Simulation summary

According to r2SCAN+rVV10, Y-doped wurtzite AlN with Y on 16.7% of cation sites (single-domain (0001) epitaxial film, -2% biaxial strain, alloy modeled by one Al40Y8N48 SQS) (remark: not checked against measurements) has a piezoelectric constant e33 of 1.37 C/m², a piezoelectric constant e31 of -0.82 C/m², a piezoelectric constant e15 of -0.57 C/m² and a piezoelectric constant e31,f of a clamped film of -1.34 C/m².
At the RPBE//rev-vdW-DF2 level, Ni/Si-terminated NiSi(111) with adsorbed cyclo-C(CH2CH3)(SiCl)CHCHCHCH (remark: the same calculation in rev-vdW-DF2 missed its lab check; the surface itself rearranges; some starts fell apart, so it may be short-lived) shows a formation energy (against CH4(g), SiH4(g), HCl(g) and H2(g)) of 6.80 eV.
As measured, AlB2 (P6/mmm) has a = 3.01, c = 3.26 Å (AlB2 type). According to r2SCAN, AlB2 (P6/mmm, hexagonal) has a lattice constant a of 2.994 Å and a lattice constant c of 3.269 Å.
According to RPA on r2SCAN's orbitals, an added Cu atom in a-AlN (total charge +1, sample mean over the set of cells) (remark: not checked against measurements; a learned potential made the glass; a lower path may be missing; from 1 of 3 cells) has a change from r2SCAN in the barrier to migrate 10 Å from its lowest site of -0.11 eV.
At the HSE06+D3(BJ) level, an O dangling bond (back-bonded to two Al atoms) with added H near the amorphous Al2O3/monolayer MoS2 interface (1.7 Å into the a-Al2O3 from interface 1) (remark: one site in one model; a lower structure may be missing; not checked against measurements) shows a binding energy (positive if bound) relative to a free H atom (charge 0 before and after) of 5.57 eV, a binding energy (positive if bound) relative to a free H atom (Fermi level at the VBM of monolayer MoS2) of 5.57 eV, a binding energy (positive if bound) relative to a free H atom (Fermi level at mid-gap of monolayer MoS2) of 4.65 eV and a binding energy (positive if bound) relative to a free H atom (Fermi level at the CBM of monolayer MoS2) of 3.59 eV.
According to B3LYP-D4/C-PCM, the second intermediate in the aqueous oxidation of the Si-H bond of Si(SiH3)2(OH)-H (a cluster model of silicon) by peracetic acid (3 further explicit waters, etchant at 1 mol/L, multistep oxidation; at this point: adduct) has a Si-H distance (bond to the leaving group) of 1.478 Å.
According to transition-state theory on ωB97M-V//r2SCAN+rVV10, the etch step (*Ge)2(*GeCl)GeCl + HCl(g) → (*Ge)(*GeCl)GeCl2 + *GeH (HCl breaking the Ge-Ge back bond) on Ge(100)-(2×1), with one Cl on each dimer atom (1.28 nm² cell) (remark: r2SCAN+rVV10 missed its lab check on barriers) has a log10 of the rate of crossing the barrier in s⁻¹ (from the gas at 1 Torr, per free site, 25 °C) of -24.3, a log10 of the rate of crossing the barrier in s⁻¹ (from the gas at 1 Torr, per free site, 250 °C) of -12.7, a log10 of the rate of crossing the barrier in s⁻¹ (from the gas at 1 Torr, per free site, 600 °C) of -6.4 and a log10 of the rate constant of crossing the barrier in s⁻¹ (from the adsorbed state, 25 °C) of -18.1.
According to RPBE//rev-vdW-DF2, the reaction 2 NH* → NH2* + N* on Hf/N-terminated HfN(100) (remark: not checked against measurements; the program warned about an electronic state) has a reaction energy (each species adsorbed separately) of 0.72 eV.
According to r2SCAN+rVV10, the reaction BH2* + H* → BH* + H2(g) (elimination from an adsorbed fragment; the group's H leaves with the other site's H) at the two atoms of one dimer (Si-BH2 and Si-H) on otherwise H-passivated Si(001)-2×1 surface (lateral cell area of 2.36 nm²) (remark: not checked against measurements) has a reaction energy (to the separated products, at the best site found) of 1.58 eV.
At the LDA on r2SCAN geometries level, slip by 1/2[1-10] on the (110) plane in CdS (F-43m, cubic) (remark: not checked against measurements) shows a unstable stacking fault energy (also relaxed sideways) of 635 mJ/m².
At the r2SCAN+rVV10 level, AlCl3 adsorbed on amorphous SiO2 with 4.1 Si-CH3 per nm² (coverage 0.69 per nm², intact) (remark: one small patch, and a learned potential made the glass) shows a shortest bond from adsorbate Al to surface O of 1.93 Å and a largest change in Al-Cl bond length on adsorption of 0.053 Å.
At the r2SCAN-D4/SMD//B3LYP-D4 level, the aqueous-phase reaction between H2O and GeF2(GeH3)2 forming GeH4 and GeF2(OH)(GeH3) (solutes in molecular (undissociated) form, 1 M in pure water, implicit solvation only) (remark: checked against only a few measurements) shows a Gibbs energy of reaction at 25 °C of -24.2 kJ/mol.
According to PBEsol, a 6-atom Mo cluster on bare RuO2(110) (lowest heaped or upright form) (remark: the slab's magnetism may be an artefact; the heaped form may be barely stable, or a saddle) has a shortest Mo-Mo distance within the cluster of 2.43 Å, a shortest distance to a surface O atom of 1.89 Å, a net Bader charge on the cluster of 4.49 e, a net Hirshfeld spin moment on the cluster of 0.1 μB and an adhesion energy against the free cluster frozen in this shape (positive if bound) of 20.93 eV.
At the LAK + Landauer transport level, the Σ21 (4-21)[11-2] symmetric tilt grain boundary in fcc Ir (remark: the same calculation in r2SCAN missed its lab check) shows a specific resistance of 0.632 fΩ m², a mean electron reflection probability of 55.8 % and a Landauer conductance per area of 0.8831 ×10¹⁵ S/m².
At the r2SCAN on HSE06 geometries level, a gallium-site vacancy in GaN (charge 0, spin 3/2, about C3v symmetry, nucleus: Ga with 4 N at 1.91 to 1.97 Å, 1.91 Å from the atom with the most spin, mean of 3 alike) shows a quadrupole coupling eQVzz/h of ⁶⁹Ga of 10.5 MHz and a net spin on the atom (in its Voronoi cell) of -0.005 electrons.
At the PBEsol level, Li on Cu's site in Cu (Fm-3m) (remark: this method missed its lab check) shows a change in formation energy at a hydrostatic volume change of -1.5% of 3 meV, a change in formation energy at a hydrostatic volume change of +1.5% of -7 meV, a change in formation energy at -2% biaxial strain in the (111) plane of -3 meV, a change in formation energy at +2% biaxial strain in the (111) plane of -18 meV, a change in formation energy at -1% strain under uniaxial stress along [100] of 0 meV and a change in formation energy at +1% strain under uniaxial stress along [100] of -1 meV.
At the r2SCAN-D4//PBE0-D3(BJ) level, gaseous Fe(allyl)2 shows an energy of the broken-symmetry singlet relative to the triplet of 48.4 kJ/mol.
At the rev-vdW-DF2 level, the reaction Ti(CH3)(NH2)Cl3* → Ti(NH2)Cl3* + CH3* on N/Ti-terminated TiN(100) (remark: this method puts whole depositions too far uphill) shows a reaction energy (each species adsorbed separately) of -0.45 eV.
According to HSE06, a selenium dopant on a nitrogen site in h-BN (P63/mmc, hexagonal) (remark: this method missed its lab check) has a highest stable charge of 1 e and a lowest stable charge of -1 e.
According to ωB97M-V//ωB97X-D3(BJ), gaseous IrH3 (name: iridium trihydride) has a Ir 5d share of the extra electron's orbital in the relaxed anion of 53 %, a Ir 6s share of the extra electron's orbital in the relaxed anion of 35 %, a H 1s share of the extra electron's orbital in the relaxed anion of 10 % and a root-mean-square radius of the extra electron's orbital in the relaxed anion of 1.6 Å.
At the r2SCAN level, InAuY (P-62m, hexagonal) (r2SCAN-relaxed structure) shows a product ρλ of resistivity and mean free path (constant mean free path, along a) of 66.6 ×10⁻¹⁶ Ω m², a product ρλ of resistivity and mean free path (constant mean free path, along c) of 10.7 ×10⁻¹⁶ Ω m² and a product ρλ of resistivity and mean free path (constant mean free path, from the conductivity's mean over directions) of 24.3 ×10⁻¹⁶ Ω m².
According to LAK on r2SCAN geometries, a Ga atom (bonded to 4 O; 2.99 Å from the defect) at interstitial H (charge +1; as a hydroxyl; nearest metals Ga at 2.5 Å, Zn at 2.5 Å, Zn at 2.7 Å, Ga at 2.8 Å and Ga at 3.0 Å) in non-crystalline InGaZnO4 (remark: such values missed their lab check; a learned potential made the glass; includes a lasting rearrangement of the glass) has a quadrupole coupling C_Q of ⁷¹Ga of 18.0 MHz.
According to r2SCAN ΔSCF on HSE06 geometries, an O atom (bonded to 2 Hf at 2.05 to 2.09 Å and 1 La at 2.25 Å; bonded to the added La; 2.0 Å into the monoclinic HfO2 from the interface) at an O vacancy with 2 La in place of 2 Hf beside it (charge 0; 0.9 Å into the monoclinic HfO2 from the interface) in a stack of monoclinic HfO2(001)/amorphous SiO2 stack (remark: atoms' shifts narrowly missed their lab check; one small model of the interface; includes a wider rearrangement of the stack) has a core-level O 1s binding-energy shift (relative to the mean line inside the monoclinic HfO2 without the defect) of -0.42 eV.
According to RPBE on r2SCAN geometries, the recoil ejection of Cl from the surface of Si0.5Ge0.5(100)-(2×1):Cl surface with one Cl bonded to each dimer atom (PKA: Cl with 1 Cl–Si bond to the surface, depth from topmost atom: 0.11 Å, direction: outward normal, cell: 1.22 nm², temperature: 0 K) (remark: not checked against measurements) has a frozen-atom removal energy (to take neutral Cl far away with every atom frozen) of 3.79 eV.
At the r2SCAN-D4//ωB97X-D3(BJ) level, the oxidative addition reaction RhCl(PF3) + SiH2Cl2 → RhH(SiHCl2)Cl(PF3) in the gas phase (remark: the same calculation in ωB97M-V missed its lab check on activation energies; a lower saddle may exist; one step's saddle wasn't found in DFT) shows a transition-state enthalpy at 298 K (relative to the separated reactants, triplet path, step 2 of 2) of -17.6 kJ/mol.
According to HSE06+rVV10 on r2SCAN+rVV10 geometries, one Ag atom on free-standing pristine monolayer 1H-WS2 (remark: not checked against measurements) has a barrier to pass through the sheet from where it lands of 7.22 eV.
At the harmonic transition-state theory on RPBE//rev-vdW-DF2 level, SiBrI(ads) → SiI(ads) + Br(ads) on Si-terminated C54-phase TiSi2(111) (remark: the saddle has no imaginary mode on a rigid slab) shows a log10 of the forward rate constant in s⁻¹ (200 °C) of 5.7, a log10 of the forward rate constant in s⁻¹ (300 °C) of 6.8, a log10 of the forward rate constant in s⁻¹ (400 °C) of 7.7 and a log10 of the backward rate constant in s⁻¹ (300 °C, per site at unit coverages) of 7.3.
According to r2SCAN+rVV10, monoclinic P21/c ZrO2 co-doped with Lu (3.12%) and Nb (3.12%) on the cation sublattice (fully relaxed, single Zr30LuNbO64 SQS) has an effective coordination number of Lu of 6.8, a mean bond length of Lu of 2.223 Å, an effective coordination number of Zr of 6.7, a mean bond length of Zr of 2.142 Å, an effective coordination number of Nb of 6.4 and a mean bond length of Nb of 2.044 Å.
At the LAK on r2SCAN geometries level, an O atom (bonded to 2 Ga and 1 Zn; to 2 Ga and 2 Zn without the defect; 3.82 Å from the defect) at an O vacancy (charge +2; the missing O was bonded to 1 In, 1 Ga and 1 Zn; nearest metals Zn at 1.7 Å, Ga at 2.0 Å, In at 2.3 Å, Ga at 2.6 Å and Ga at 2.8 Å) in amorphous indium gallium zinc oxide with an atomic ratio of In:Ga:Zn = 1:3:2 (remark: such values missed their lab check; a learned potential made the glass) shows a quadrupole coupling C_Q of ¹⁷O of 5.05 MHz.
At the ωB97M-V//ωB97X-D3(BJ) level, the SiCl2Br⁺ + Cl dissociation pathway of isolated SiCl3Br⁺ (remark: not checked against measurements) shows a dissociation energy at 0 K of 1.56 eV.
At the transition-state theory on optB88-vdW//r2SCAN+rVV10 level, triethylaluminium adsorbed on a full inhibitor layer of butanethiol (bound by BuSH → C4H9S* + ½ H2; 5.9 per nm²) on bare Mo(110) (1.54 nm² cell, gas at 10 Pa) (remark: not checked against measurements; with estimated vibrations) shows a log10 of the equilibrium fractional coverage by the intact molecule, ignoring reactions (250 °C) of -7.3.
According to r2SCAN ΔSCF on HSE06 geometries, a Si atom (bonded to 4 Si at 2.34 to 2.35 Å; 2.6 Å from the defect's centre; 8.8 Å into the Si from the interface) at interstitial H (charge -1; 8.9 Å into the Si from the interface) in a stack of structural model 3 of SiO2 on (001)-oriented Si (remark: atoms' shifts narrowly missed their lab check; one small model of the interface; the frozen core made Si's shifts 12% too large in test molecules) has a core-level Si 2p binding-energy shift (relative to the same atom without the defect) of -0.60 eV.